Calculated properties

* K5BrCl4 in R-3m: r2SCAN ρ 2.16 g/cc, energy relative to competing phases 2 meV per atom, cohesive energy of the solid 3.26 eV atom⁻¹
* monoclinic Er2CO in C2/c, No. 15: r2SCAN ρ 10.31 g/cc, energy relative to competing phases -55 meV per atom
* zinc-blende boron monoarsenide: r2SCAN+rVV10 ρ 5.23 g/cc, energy relative to competing phases 7 meV per atom, cohesive energy of the solid 4.80 eV atom⁻¹ [measured: density = 5.22 g/cm³ (zincblende, 300 K)]
* cubic perovskite BaNbO3 in Pm-3m: r2SCAN ρ 6.70 g/cc, cohesive energy of the solid 6.51 eV atom⁻¹, Fermi-level density of states 0.249 per eV per atom
* orthorhombic Ca4Zr3V8TcO32 in Fmm2, No. 42: r2SCAN ρ 4.00 g/cc, energy relative to competing phases 39 meV per atom, cohesive energy of the solid 6.22 eV atom⁻¹
* hexagonal Zr5Sb4 in P63/mcm, No. 193: r2SCAN+rVV10 ρ 7.90 g/cc, cohesive energy of the solid 5.37 eV atom⁻¹, Fermi-level density of states 0.689 per eV per atom
* tetragonal Ta4MoC4 in I4/m, No. 87: r2SCAN ρ 13.46 g/cc, energy relative to competing phases -10 meV per atom, cohesive energy of the solid 8.17 eV atom⁻¹, Fermi-level density of states 0.24 per eV per atom
* zinc-blende indium monophosphide: r2SCAN+rVV10 ρ 4.75 g/cc, cohesive energy of the solid 3.45 eV atom⁻¹ [measured: density = 4810 kg/m³ (zincblende, 298 K), cohesive energy = 158.6 kcal/mol]
* HgZnGeS4 in I-4: r2SCAN ρ 4.94 g/cc, energy relative to competing phases 12 meV per atom, cohesive energy of the solid 3.01 eV atom⁻¹
* RbCuTe2 in P4/nmm: r2SCAN+rVV10 ρ 5.47 g/cc, energy relative to competing phases 21 meV per atom, cohesive energy of the solid 3.06 eV atom⁻¹, Fermi-level density of states 0.38 per eV per atom
* trigonal Na3InCl6 in P-31c, No. 163: r2SCAN+rVV10 ρ 2.65 g/cc, energy relative to competing phases -5 meV per atom, cohesive energy of the solid 3.27 eV atom⁻¹
* tetragonal Zr2TcIn in P4/mmm, No. 123: r2SCAN+rVV10 ρ 8.32 g/cc, energy relative to competing phases -8 meV per atom, cohesive energy of the solid 5.78 eV atom⁻¹, Fermi-level density of states 0.26 per eV per atom
* Li3Mn2(P2O7)2 in P1: r2SCAN+U ρ 2.95 g/cc, energy relative to competing phases 13 meV per atom
* spinel zinc chromite: r2SCAN+rVV10 ρ 5.43 g/cc, energy relative to competing phases -55 meV per atom, cohesive energy of the solid 5.26 eV atom⁻¹ [measured: density = 5.367 g/cm³]
* tetragonal TaV2W2Si10 in I4/mmm, No. 139: r2SCAN ρ 7.76 g/cc, energy relative to competing phases 46 meV per atom, cohesive energy of the solid 5.68 eV atom⁻¹, Fermi-level density of states 0.25 per eV per atom
* triclinic Ca7CoNb8F48 in P-1, No. 2: r2SCAN ρ 3.00 g/cc, energy relative to competing phases 48 meV per atom, cohesive energy of the solid 5.29 eV atom⁻¹
* orthorhombic Nd2ThSi4 in Immm, No. 71: r2SCAN ρ 6.69 g/cc, energy relative to competing phases -7 meV per atom, Fermi-level density of states 0.41 per eV per atom
* orthorhombic HfSe5 in Cmcm, No. 63: HSE06 ρ 5.51 g/cc, energy relative to competing phases 28 meV per atom
* monoclinic La24BiTi7O48 in Cm, No. 8: HSE06 ρ 5.97 g/cc, energy relative to competing phases 65 meV per atom
* LaZn11 in I41/amd: revTPSS ρ 7.75 g/cc, Fermi-level density of states 0.25 per eV per atom [measured: density = 7.27 g/cm³ (BaCd11 type, X-ray density, X-ray powder diffraction)]
* hexagonal VGe2 (vanadium digermanide) in P6222, No. 180: r2SCAN ρ 7.51 g/cc, energy relative to competing phases 94 meV per atom, cohesive energy of the solid 4.26 eV atom⁻¹, Fermi-level density of states 0.38 per eV per atom
* tetragonal Bi3Se2Br in I4/mmm, No. 139, non-spin-polarized: r2SCAN+rVV10 ρ 7.78 g/cc, cohesive energy of the solid 2.46 eV atom⁻¹, Fermi-level density of states 0.645 per eV per atom
* orthorhombic ZrSnO4 in Cmmm, No. 65: r2SCAN ρ 6.05 g/cc, energy relative to competing phases 41 meV per atom, cohesive energy of the solid 6.12 eV atom⁻¹
* orthorhombic ordered Mg0.4Cd0.2Zn0.4Se in Imm2, No. 44: r2SCAN+rVV10 ρ 4.57 g/cc, energy relative to competing phases 21 meV per atom, cohesive energy of the solid 3.23 eV atom⁻¹
* inverse spinel magnesium indate in P4122, No. 91: r2SCAN ρ 6.05 g/cc, energy relative to competing phases 27 meV per atom, cohesive energy of the solid 4.69 eV atom⁻¹
* hexagonal Nb2Fe3Ga in P63/mmc, No. 194: r2SCAN ρ 8.43 g/cc, energy relative to competing phases 7 meV per atom, cohesive energy of the solid 5.14 eV atom⁻¹, Fermi-level density of states 0.98 per eV per atom
* orthorhombic CaB2C6 in Fmm2, No. 42: r2SCAN+rVV10 ρ 2.19 g/cc, energy relative to competing phases 47 meV per atom, cohesive energy of the solid 6.98 eV atom⁻¹
* cubic HfAl2 in Fd-3m, No. 227: r2SCAN ρ 7.52 g/cc, cohesive energy of the solid 5.02 eV atom⁻¹, Fermi-level density of states 0.227 per eV per atom [measured: HfAl2 (P63/mmc): density = 7.532 g/cm³ (X-ray)]
* CsAg in R-3m: r2SCAN ρ 3.76 g/cc, energy relative to competing phases 31 meV per atom, cohesive energy of the solid 1.75 eV atom⁻¹, Fermi-level density of states 0.27 per eV per atom
* orthorhombic Y5InTe4 in Immm, No. 71: r2SCAN+rVV10 ρ 6.09 g/cc, energy relative to competing phases 30 meV per atom, cohesive energy of the solid 4.82 eV atom⁻¹, Fermi-level density of states 0.49 per eV per atom
* cubic Sc12Co6In in Im-3, No. 204: r2SCAN ρ 4.60 g/cc, energy relative to competing phases 47 meV per atom, cohesive energy of the solid 4.38 eV atom⁻¹, Fermi-level density of states 0.67 per eV per atom
* triclinic La17YSc6O36 in P1, No. 1: HSE06 ρ 5.61 g/cc, energy relative to competing phases 35 meV per atom